Simulation summary

With G0W0@ωB97X-D3(BJ)//ωB97X-D3(BJ), we obtain for gaseous Zr(OEt) (name: ethoxozirconium) (remark: not checked against measurements) a binding energy of occupied level 7 (counted from the highest, with levels of like energy grouped) of 16.2 eV, a binding energy of occupied level 8 (counted from the highest, with levels of like energy grouped) of 16.5 eV, a binding energy of occupied level 9 (counted from the highest, with levels of like energy grouped) of 20.6 eV, a binding energy of occupied level 10 (counted from the highest, with levels of like energy grouped) of 24.2 eV, a binding energy of occupied level 11 (counted from the highest, with levels of like energy grouped) of 30.3 eV and a binding energy of occupied level 12 (counted from the highest, with levels of like energy grouped) of 36.5 eV.
Calculations on gaseous SiF(OH) (name: fluoro(hydroxo)silicon) with G0W0@ωB97X-D3(BJ)//ωB97X-D3(BJ) (remark: not checked against measurements) yield a binding energy of occupied level 7 (counted from the highest, with levels of like energy grouped) of 32.1 eV and a binding energy of occupied level 8 (counted from the highest, with levels of like energy grouped) of 37.1 eV.
Calculations on gaseous Ti(OMe)2 (name: dimethoxotitanium) with G0W0@ωB97X-D3(BJ)//ωB97X-D3(BJ) (remark: not checked against measurements) yield a binding energy of occupied level 7 (counted from the highest, with levels of like energy grouped) of 15.6 eV, a binding energy of occupied level 8 (counted from the highest, with levels of like energy grouped) of 21.7 eV and a binding energy of occupied level 9 (counted from the highest, with levels of like energy grouped) of 29.8 eV.
With G0W0@ωB97X-D3(BJ)//ωB97X-D3(BJ), we obtain for gaseous As(NEt2)2(OH) (name: bis(diethylamino)(hydroxy)arsine) a binding energy of occupied level 7 (counted from the highest, with levels of like energy grouped) of 12.3 eV, a binding energy of occupied level 8 (counted from the highest, with levels of like energy grouped) of 12.7 eV, a binding energy of occupied level 9 (counted from the highest, with levels of like energy grouped) of 12.9 eV, a binding energy of occupied level 10 (counted from the highest, with levels of like energy grouped) of 13.1 eV, a binding energy of occupied level 11 (counted from the highest, with levels of like energy grouped) of 13.4 eV and a binding energy of occupied level 12 (counted from the highest, with levels of like energy grouped) of 14.0 eV.
With G0W0@ωB97X-D3(BJ)//ωB97X-D3(BJ), we obtain for gaseous RuF3(NH2) (name: amidotrifluororuthenium) (remark: not checked against measurements; a ground state's spin is unsure) a binding energy of occupied level 7 (counted from the highest, with levels of like energy grouped) of 13.3 eV, a binding energy of occupied level 8 (counted from the highest, with levels of like energy grouped) of 13.4 eV, a binding energy of occupied level 9 (counted from the highest, with levels of like energy grouped) of 13.7 eV, a binding energy of occupied level 10 (counted from the highest, with levels of like energy grouped) of 13.9 eV, a binding energy of occupied level 11 (counted from the highest, with levels of like energy grouped) of 14.5 eV and a binding energy of occupied level 12 (counted from the highest, with levels of like energy grouped) of 14.5 eV.
With G0W0@ωB97X-D3(BJ)//ωB97X-D3(BJ), we obtain for gaseous Cu(OMe) (name: methoxocopper) (remark: not checked against measurements) a binding energy of occupied level 7 (counted from the highest, with levels of like energy grouped) of 14.6 eV, a binding energy of occupied level 8 (counted from the highest, with levels of like energy grouped) of 20.9 eV and a binding energy of occupied level 9 (counted from the highest, with levels of like energy grouped) of 28.8 eV.
Calculations on gaseous AlCl(OiPr) (name: chloro(isopropoxo)aluminium) with G0W0@ωB97X-D3(BJ)//ωB97X-D3(BJ) (remark: not checked against measurements) yield a binding energy of occupied level 7 (counted from the highest, with levels of like energy grouped) of 14.3 eV, a binding energy of occupied level 8 (counted from the highest, with levels of like energy grouped) of 14.5 eV, a binding energy of occupied level 9 (counted from the highest, with levels of like energy grouped) of 15.0 eV, a binding energy of occupied level 10 (counted from the highest, with levels of like energy grouped) of 16.0 eV, a binding energy of occupied level 11 (counted from the highest, with levels of like energy grouped) of 16.5 eV and a binding energy of occupied level 12 (counted from the highest, with levels of like energy grouped) of 19.8 eV.
With G0W0@ωB97X-D3(BJ)//ωB97X-D3(BJ), we obtain for gaseous SnBr3 (name: tin tribromide) (remark: not checked against measurements) a binding energy of occupied level 7 (counted from the highest, with levels of like energy grouped) of 12.6 eV, a binding energy of occupied level 8 (counted from the highest, with levels of like energy grouped) of 12.9 eV, a binding energy of occupied level 9 (counted from the highest, with levels of like energy grouped) of 16.0 eV, a binding energy of occupied level 10 (counted from the highest, with levels of like energy grouped) of 16.5 eV, a binding energy of occupied level 11 (counted from the highest, with levels of like energy grouped) of 24.1 eV and a binding energy of occupied level 12 (counted from the highest, with levels of like energy grouped) of 24.5 eV.
Calculations on gaseous Hf(NH2)(NMe2) (name: amido(dimethylamido)hafnium) with G0W0@ωB97X-D3(BJ)//ωB97X-D3(BJ) (remark: not checked against measurements) yield a binding energy of occupied level 7 (counted from the highest, with levels of like energy grouped) of 15.2 eV, a binding energy of occupied level 8 (counted from the highest, with levels of like energy grouped) of 15.6 eV, a binding energy of occupied level 9 (counted from the highest, with levels of like energy grouped) of 16.0 eV, a binding energy of occupied level 10 (counted from the highest, with levels of like energy grouped) of 20.0 eV, a binding energy of occupied level 11 (counted from the highest, with levels of like energy grouped) of 23.0 eV and a binding energy of occupied level 12 (counted from the highest, with levels of like energy grouped) of 25.6 eV.